DFT results

ZrNbF6 (Fm-3m), +1% biaxial strain in the (111) plane, other dimensions held / DFT (PBE) (remark: doubtful) / strain energy per atom 1.481 meV/atom
BaPt2S3 (P41212), -0.8% biaxial strain in the (001) plane / DFT (PBE) / strain energy per atom 1.011 meV/atom / half-trace of the in-plane stress tensor (compression negative) -0.724 GPa